DFT results

According to r2SCAN meta-GGA, Sc₆GeSe₂S₃ [C2/m, #12] (remark: metallic, and in good metals electrons carry most of the heat) has a bulk/shear modulus ratio of 1.58, a vl of 6.30 km s⁻¹, a sound velocity vT (shear mode) of 3.69 km s⁻¹, a Debye-averaged speed of sound of 4.09 km s⁻¹, a characteristic Debye temperature Θ of 455 K and a minimum lattice thermal conductivity κ_min of 1.1 W m-1 K-1.
At the r2SCAN meta-GGA level, RbAgCeF₆ [P312, #149] shows a bulk/shear modulus ratio of 3.84, a vl of 2.66 km s⁻¹, a sound velocity vT (shear mode) of 1.17 km s⁻¹, a Debye-averaged speed of sound of 1.32 km s⁻¹, a characteristic Debye temperature Θ of 141 K and a minimum lattice thermal conductivity κ_min of 0.36 W m-1 K-1.